Computed values

formula	functional	remark	result
α-FeSi2 on Si(001), with segregated Pt	r2SCAN with HSE06 band edges	this method failed its lab check	Ec − EF at the interface 0.80 eV; EF − Ev at the interface 0.32 eV
film of CuAu(101) on 4H-structured SiC(10−10)	r2SCAN+rVV10 with HSE06 band edges	-	Ec − EF at the interface 1.81 eV
film of Ca(111) on 4H-structured SiC(11−20)	r2SCAN+rVV10 with HSE06 band edges	-	Ec − EF at the interface 1.67 eV
AlGaSb2(110) contacted by NbIr	r2SCAN with HSE06 band edges	this method failed its lab check	Ec − EF at the interface 0.56 eV; EF − Ev at the interface 0.28 eV
InGaAs2(110) contacted by WN	r2SCAN with HSE06 band edges	this method failed its lab check	Ec − EF at the interface -0.30 eV; EF − Ev at the interface 0.82 eV
MoIr on 4H-SiC(0001)	r2SCAN with HSE06 band edges	this method failed its lab check	Ec − EF at the interface 1.38 eV; EF − Ev at the interface 1.75 eV
GaN(10-10) contacted by YSe	r2SCAN with HSE06 band edges	this method failed its lab check	Ec − EF at the interface 0.99 eV; EF − Ev at the interface 2.16 eV
6H-SiC(000-1) contacted by MgGa2	r2SCAN with HSE06 band edges	this method failed its lab check	Ec − EF at the interface 1.88 eV; EF − Ev at the interface 1.03 eV